Computed values

Task: estimate the DFT-HSE06 result for yttrium on the aluminum site neighboring titanium on the aluminum site in wurtzite AlN in P6₃mc, #186 (Q = 0, S = 1/2, point group ~Cs).
Answer: net unpaired spin on all aluminum atoms combined 0.05 electrons, net unpaired spin on all nitrogen atoms combined 0.10 electrons, net unpaired spin on all titanium atoms combined 0.83 electrons and net unpaired spin on all yttrium atoms combined 0.02 electrons

Q: What does DFT-HSE06 give for an oxygen monovacancy neighboring yttrium on the aluminum site in sapphire (Al₂O₃) (charge state -1, total spin 1/2, approximate point group C1)?
A: The net unpaired spin on all aluminum atoms combined is 0.38 electrons, the net unpaired spin on all oxygen atoms combined is 0.26 electrons and the net unpaired spin on all yttrium atoms combined is 0.36 electrons.